Calculated properties

Crystal & Symmetry & System & Functional & Remark & Result \\
\hline
gas-phase insertion reaction of SiH2 with ZrF4 giving Zr(SiH2F)F3 & - & - & ωB97X-D3(BJ) & - & Hirshfeld charge of the zirconium atom in the product 0.89 e; Hirshfeld charge of the silicon atom in the product 0.24 e \\
ditantalum silicide (Ta2Si) & I4/mcm & - & r2SCAN + spin-orbit coupling + Boltzmann transport & the same calculation in r2SCAN missed its lab check & EMFP at 295 K, ∥ a (ρλ product / phonon-limited resistivity) 5.75 nm; phonon-limited electron mean free path at 295 K along the c axis, calculated as ρλ divided by the phonon-limited resistivity 6.62 nm; current-weighted electron MFP along a at 295 K 6.38 nm; electron mean free path along [001], weighted by contribution to the current, at 295 K 7.29 nm \\
bare amorphous InGaZnO4 surface & - & etch step (*F)2(*O)2(*OH)GaF → the surface without it + GaF3(g) (GaF3 leaving; once the site has reacted with 3 HF), lateral cell area of 1.16 nm² & rev-vdW-DF2//r2SCAN+rVV10 & not checked against measurements; one patch of a glass that a learned potential made; other bonds change too; the products lie above the transition state; the saddle covers only part of the step; the saddle may be that of another motion & kinetic barrier 1.10 eV; overall activation energy with desorption included, taken as the largest climb from any state to a later one 3.09 eV \\
SiO2 on Si(001) under 1.5% biaxial tension & - & Si atom (bonded to 3 O at 1.64 to 1.65 Å and 1 Si at 2.43 Å; 1.3 Å into the amorphous SiO2 from the interface) in a stack & DFT-HSE06 & one small model of the interface & ground-state intrinsic atomic orbital (IAO) charge on the silicon atom 1.49 e \\
vulcanite cupric telluride & - & r²SCAN geometry, a < b < c setting & DFT-r2SCAN & without dispersion, so weakly bound layers or chains may lie too far apart; the lattice has imaginary phonons at 295 K in one or more functionals & a-axis ρ₀λ figure of merit in the constant-mean-free-path approximation 9.25 ×10⁻¹⁶ Ω m²; (ρ₀λ)_b, constant mean free path 13.4 ×10⁻¹⁶ Ω m²; ρ₀λ product along c (constant mean free path approximation) 662 ×10⁻¹⁶ Ω m²; ρ·λ (constant-MFP model, with ρ taken as 3/Tr σ) 16.3 ×10⁻¹⁶ Ω m² \\
the gas-phase reaction Ru(tBu-amd)2(CO)2 + NH3 → Ru(NH2)(tBu-amd)(CO)2 + HtBu-amd & - & tBu-amd: N,N'-di-tert-butylacetamidinato & transition-state theory on ωB97M(2)//PBE0-D3(BJ) & not checked against measurements; the saddle lies below the separated products; the barrier from the reactants' complex may be much higher & log10 of the pseudo-first-order rate coefficient (s⁻¹) at 200 °C under 100 Pa of the co-reactant -6.8; log10 of the pseudo-first-order rate coefficient (s⁻¹) at 300 °C under 100 Pa of the co-reactant -5.3; log10 of the pseudo-first-order rate coefficient (s⁻¹) at 400 °C under 100 Pa of the co-reactant -4.3 \\
gas-phase dissociative ionization e⁻ + Si(OH)(OtBu) → Si(OtBu) + OH⁺ + 2 e⁻ & - & - & CCSD(T)//ωB97X-D3(BJ) & not checked against measurements & thermochemical reaction threshold ΔE(0 K) 18.25 eV \\
gaseous PH2Br & - & name: bromophosphine & B2GP-PLYP-D3(BJ)//ωB97X-D3(BJ) & - & vertical ionization energy 9.88 eV \\
Gd-doped wurtzite AlN with Gd on 16.7% of cation sites & - & stress-free, one Al40Gd8N48 SQS, most favourable unconstrained ferroelectric reversal path identified in a cell of 48 f.u. & DFT-r2SCAN & not checked against measurements & ferroelectric switching barrier 61.0 meV per formula unit \\
a-InGaZnO (In:Ga:Zn = 1:4:1) & - & Ga atom (with a share of the trapped electrons; neighbours O at 1.84, 1.85 and 1.97 Å; nearest metal Ga at 2.46 Å; 1.34 Å from the defect) at an O vacancy (charge 0; the missing O was bonded to 1 In and 2 Ga; nearest metals Ga at 1.3 Å, Ga at 1.6 Å, In at 2.2 Å, In at 3.4 Å and Ga at 3.4 Å) & DFT-r2SCAN & not checked against measurements; a learned potential made the glass; with the core hole its sign may differ & initial-state chemical shift of the Ga 1s binding energy from its mean in the defect-free film -0.03 eV; change in the atom's initial-state Ga 1s binding energy on introducing the defect 0.27 eV \\
B4V3 & Immm & - & r2SCAN + Boltzmann transport & this method missed its lab check & phonon-limited electrical resistivity along a at 373 K 12.1 μΩ-cm; phonon-limited electrical resistivity along b at 373 K 15.9 μΩ-cm; electron-phonon resistivity at 373 K along [001] 15.0 μΩ-cm; direction-averaged phonon-limited resistivity at 373 K 14.1 μΩ-cm \\
fivefold site on the (100) surface of ScF3 & - & ligand transfer F* + SiCl2(CH3)2 → Cl* + SiFCl(CH3)2, which hands Cl to a top Sc atom (originally bonded to 5 F), lateral cell area of 1.62 nm² & rev-vdW-DF2//r2SCAN+rVV10 & r2SCAN+rVV10 missed its lab check on barriers & reaction barrier with respect to the adsorbed reactant 0.69 eV; saddle-point energy relative to the separated reactants -0.10 eV; reverse barrier from the adsorbed products 0.76 eV; overall activation energy with desorption included, taken as the largest climb from any state to a later one 0.69 eV \\
Cu self-diffusion along the coincidence interface of Cu(111) with two sheets of 2H-MoS2 & - & commensurate 19:12 interface supercell, rotated 6.6°, MoS2 strained -0.2%/-0.2% & rev-vdW-DF2 & the same calculation in r2SCAN missed its lab check; an idealized interface & Em(V_Cu) along [-101] 0.73 eV; Em(V_Cu) along [1-21] 0.73 eV; Cu SIA migration energy along [-101] 0.90 eV; Cu SIA migration energy along [1-21] 0.90 eV \\
Si(001)-(2×1):H at an in-plane strain of +3.0% & - & reaction C (second layer) + Si (top layer) → C (top layer) + Si (second layer) (direct exchange between the top two layers; the two bonded atoms swap places directly, with no adatom or vacancy to help), 2.51 nm² slab cell & r2SCAN+rVV10 & not checked against measurements; a spin crossing wasn't calculated; a structure isn't fully relaxed; its electronic state is in doubt & ΔE‡ 2.57 eV; backward reaction barrier 3.24 eV \\
overlayer of Al2O3 on (001)-oriented In0.5Ga0.5As terminated by cations & - & O atom (bonded to 2 Al at 1.75 Å and 1 In at 2.15 Å; 1.3 Å into the amorphous Al2O3 from the interface) in a stack & HSE06 ΔSCF & atoms' shifts narrowly missed their lab check; one small model of the interface; the alloy is an ordered stand-in & O 1s BE shift (reference: mean peak position inside the amorphous Al2O3 film) -0.56 eV \\
dissociative electron capture by SiH2(SH) in the gas phase giving SiH2 + SH⁻ & - & - & r2SCAN-D4//ωB97X-D3(BJ) & not checked against measurements & thermochemical reaction threshold ΔE(0 K) 0.96 eV \\
the reaction BCl* → B* + Cl* on Co(0001) & - & - & rev-vdW-DF2 & - & length of the breaking B-Cl bond in the transition state 2.23 Å; magnitude of the imaginary frequency at the transition state in the rigid-slab approximation 168 cm^-1; q_ads(TS), net Bader charge -0.39 e; zero-point energy correction to the forward activation energy -0.02 eV \\
the Al vacancy on Ca-terminated C15 Al2Ca(111) & - & top atoms shifted to the lowest form found in the cut's own cell & r2SCAN + transition-state theory with r2SCAN vibrations & this method missed its lab check on pure metals' adatoms; uses lower magnetic states in which it wasn't relaxed; this form of the face wouldn't be stable in equilibrium & log10 of the defect diffusion coefficient in cm²/s at 300 °C -21.6; log10 of the surface-layer thickness–diffusivity product for mass transport (δD, cm^3 s^-1), 100 °C, at exact stoichiometry -59.4; log10 of the surface-layer thickness–diffusivity product for mass transport (δD, cm^3 s^-1), 300 °C, at exact stoichiometry -40.8; log10 of the surface-layer thickness–diffusivity product for mass transport (δD, cm^3 s^-1), 400 °C, at exact stoichiometry -35.7 \\
Al(C2H5)3Cl* + Ti(CH3)Cl2* → Al(C2H5)2Cl* + Ti(C2H5)(CH3)Cl2* on Al3Ti(110) (Al termination) & - & - & RPBE//rev-vdW-DF2 & this method puts whole depositions too far uphill & surface reaction energy ΔE, each adsorbate in its own cell -0.16 eV \\
Mo(CO)5* → Mo(CO)4* + CO* on Mo(111) & - & - & RPBE//rev-vdW-DF2 & the top lies below the separated reactants or products & activation energy (Ea) relative to the adsorbed reactant state -0.12 eV \\
Fe–Rb pair (neutral atoms, isolated) & - & lowest state found, referenced to the free atoms & scalar-relativistic PBE0 & not checked against measurements & interaction energy ΔE_int at 0.6 Å 883.4 eV; interaction energy ΔE_int at 0.7 Å 519.5 eV; interaction energy ΔE_int at 0.8 Å 303.3 eV; interaction energy ΔE_int at 0.9 Å 179.6 eV; interaction energy ΔE_int at 1 Å 111.4 eV; interaction energy ΔE_int at 1.1 Å 70.36 eV \\
reaction Ir(C2H4)2Cp(g) + 19/2 H2(g) → Ir(s) + C2H4(g) + 7 CH4(g) & - & - & RPBE//rev-vdW-DF2 & this method missed its lab check, putting depositions too far uphill & reaction energy (electronic) -9.26 eV; Gibbs reaction energy at 200 °C, all gases at 1 bar each -6.93 eV; Gibbs reaction energy at 300 °C, all gases at 1 bar each -6.73 eV; Gibbs reaction energy at 400 °C, all gases at 1 bar each -6.50 eV \\
B1 zinc monoxide & - & - & DFT-PBEsol & this method missed its lab check; the relaxation didn't fully converge; the gap is narrow, which makes responses unsure & static dielectric constant (at 0 K) 26.1 \\
O vacancy near the SiO2/4H-SiC interface on the polar basal-plane faces & - & 4.0 Å into a-SiO2 from interface 1 (a-SiO2 on Si-face (0001) 4H-SiC), 2 Si neighbors & HISS & one site in one model; a nearby site is lower; a lower state of another sort isn't counted; the same calculation in HSE06 missed its lab check & Hubbard U of the defect level, U_eff, with q = +1 as the middle charge state 0.18 eV \\